Calculated properties

We ran r2SCAN on Ir2 Pd1 Sc3 Sn3 [P-62m, No. 189] and found that its absolute value of eQV_zz/h at the palladium nucleus is 129 MHz, its highest-frequency Pd NQR line is 38.8 MHz, its principal component of the electric field gradient at the tin site is 14.8 ×10²¹ V/m² and its tin electric field gradient (EFG) asymmetry parameter is 0.73.